Calculated properties

According to SevenNet-l3i5 (machine-learned potential), Hf₄Sn₂SiGeO₁₆ (P4̄m2) (under uniaxial strain of -0.8% in the [110] direction) has an elastic strain energy of 0.292 meV/atom and a uniaxial normal stress (compression negative) of -0.936 GPa. According to PBE, Ge₃Si₅ (Pm) (under uniaxial strain of -2.4% in the [100] direction) has an elastic strain energy of 5.712 meV/atom and a uniaxial normal stress (compression negative) of -3.439 GPa. According to PBEsol, WMo₂Si₆ (C222) (ε_biax = -4.5% in the (001) plane) has an elastic strain energy of 88.00 meV/atom and a mean biaxial stress (tension positive) of -26.08 GPa. According to AM05, CuPt-ordered InGaSb₂ (under uniaxial strain of -2% in the [112̄0] direction) (remark: doubtful: it includes the strain energy of another functional's geometry) has an elastic strain energy of 3.421 meV/atom.